Calculated properties

crystal & symmetry & functional & theoretical band gap [eV] \\
\hline
RbFe2S3 & Cmcm & HSE & 2.43 \\